Formula	System	Theory	Remark	Result
hydroxylated monoclinic ZrO2(-111), with 4.5 bridging OH per nm²	etch step *Zr + *OH + HCl(g) + H2O(g) → *Zr-Cl + H2O(g) + H2O(g) (HCl turning OH into H2O, with H2O as the proton's relay), 1.33 nm² cell	RPBE//r²SCAN+rVV10	not checked against measurements; a better way to the gas may need less	combined desorption energy of the two gas-phase products 1.08 eV
amorphous SiO2 with 4.1 Si-CH3 per nm²	etch step (*O)2Si(CH3)2 + HF(g) + HF(g) → (*O)2SiF(CH3) + CH4(g) + HF(g) (HF replacing CH3, with a second HF as the proton's relay), at the Si that starts bonded to O at 1.64, O at 1.65, C at 1.84 and C at 1.85 Å, whose 1.85 Å bond breaks, 1.45 nm² cell	HSE06-D3(BJ)//r²SCAN+rVV10	not checked against measurements; a better way to the gas may need less; may include the release of crowding strain; one patch of a glass that a learned potential made; one site of one small amorphous model	E_des (both gaseous products together) 0.52 eV